We ran optB88-vdW on NbMoS4 (Amm2, orthorhombic) and found that its volume per atom is 19 A^3/atom.

We ran DFT-r2SCAN on Cd2SnGeP4 (I-4) and found that its volume per atom is 24 A^3/atom.

We ran mBEEF on W2Ru3Al (P4/mmm, tetragonal) and found that its volume per atom is 14 A^3/atom.

We ran rev-vdW-DF2 on PbSH2 (Cm, monoclinic) and found that its volume per atom is 23 A^3/atom.

We ran DFT (LDA) on Cs2MgSiTe4 (I-42m, tetragonal) and found that its volume per atom is 35 A^3/atom.

When InGaAs2O8 (Immm, orthorhombic) is calculated with HISS, the volume per atom is 10 A^3/atom.

When Hf5Au (P4/mmm, tetragonal) is calculated with DFT-r2SCAN, the volume per atom is 21 A^3/atom.

We ran DFT-PBEsol on ZnGaAlS2O2 (C2, monoclinic) ((001)-plane biaxial strain: -2%) and found that its volume per atom is 16 A^3/atom.